the ZnCoZr(10-10) surface in P-62m (thickness t = 17.6 Å) was studied in MACE-MPA-0 (machine-learned potential), where its surface energy equals 1.86 J/m².

the Ru2SrGe2(101) surface in I4/mmm (thickness t = 11.9 Å) was studied in WC (remark: doubtful: it includes the strain energy of another functional's geometry), where its surface energy equals 1.75 J/m².

the MgRbSb(100) surface in P4/nmm (thickness t = 12.1 Å) was studied in hybrid DFT (HSE06), where its surface energy equals 0.42 J/m².

Within PET-MAD-S 1.6 (machine-learned potential), the (100) surface of CsRbH2Cl4 in I422 (10.7 Å film) is found to have a surface energy of 0.12 J/m².

Within DFT-PBEsol, the Sc5Sb4Se(100) surface in Immm (thickness t = 8.1 Å) is found to have a surface energy of 1.12 J/m².

Within PET-MAD-S 1.6 (machine-learned potential), the anti-CdI2-type CTa2(11-20) surface (thickness t = 7.7 Å) is found to have a surface energy of 3.81 J/m².

Within SevenNet-0 (machine-learned potential), the In2Sr2O5(100) surface in C2/m (thickness t = 14.4 Å) is found to have a surface energy of 0.47 J/m².

the CuNiIrBa(11-20) surface in R3m (thickness t = 8.4 Å) was studied in DFT-PBEsol, where its surface energy equals 1.49 J/m².